PBEsol predicts that a neutral H interstitial in ZrTiH2 (Pmmm) (32-atom cell) has a maximum host-atom displacement Δr<sub>max</sub> of 0.051 Å. PBE+D3(BJ) gives the neutral O interstitial (O<sub>i</sub>) in ordered Hf<sub>0.5</sub>Ti<sub>0.5</sub>Te<sub>2</sub> (P-3m1) (24-atom simulation cell) a maximum host-atom displacement Δr<sub>max</sub> of 0.860 Å. PBEsol predicts that a neutral native Sn interstitial (Sn<sub>i</sub>) in SrSn<sub>2</sub>As<sub>2</sub> (R-3m) (biaxially strained by +1.6% in the (0001) plane, cell of 35 atoms) has a maximum host-atom displacement Δr<sub>max</sub> of 1.725 Å. r2SCAN gives the neutral H interstitial (H<sub>i</sub>) in Au<sub>2</sub>O<sub>3</sub> (Fdd2) (30-atom simulation cell) a maximum host-atom displacement Δr<sub>max</sub> of 0.122 Å. PBEsol gives a neutral H interstitial in rock-salt InN (Fm-3m) (32-atom cell) a maximum host-atom displacement Δr<sub>max</sub> of 0.286 Å. PBEsol gives the neutral B interstitial (B<sub>i</sub>) in Be<sub>2</sub>YNbSi<sub>2</sub> (P-3m1) (+2% biaxial strain in the (0001) plane of the ordered structure, 24-atom supercell) a maximum host-atom displacement Δr<sub>max</sub> of 0.276 Å. PBEsol predicts that the neutral C interstitial (C<sub>i</sub>) in tetrataenite (NiFe) (biaxially strained by -4.5% in the (001) plane, cell of 32 atoms) has a maximum host-atom displacement Δr<sub>max</sub> of 0.145 Å. PBE predicts that the neutral B interstitial (B<sub>i</sub>) in A7 Sb (32-atom simulation cell) has a maximum host-atom displacement Δr<sub>max</sub> of 0.711 Å. PBEsol predicts that a neutral O interstitial in hexagonal ReB2 (P63/mmc) (24-atom cell) has a maximum host-atom displacement Δr<sub>max</sub> of 0.481 Å. PBEsol predicts that a neutral native Al interstitial (Al<sub>i</sub>) in InAl<sub>5</sub>Sb<sub>6</sub> (C222) (24-atom simulation cell) has a maximum host-atom displacement Δr<sub>max</sub> of 2.635 Å. r2SCAN gives a neutral native O interstitial (O<sub>i</sub>) in TiGeO<sub>4</sub> (P-42<sub>1</sub>m) (24-atom simulation cell) a maximum host-atom displacement Δr<sub>max</sub> of 0.476 Å. PBE+D3(BJ) predicts that a neutral native Te interstitial (Te<sub>i</sub>) in BiSb<sub>3</sub>SeTe<sub>5</sub> (Cm) (30-atom simulation cell) has a maximum host-atom displacement Δr<sub>max</sub> of 2.589 Å.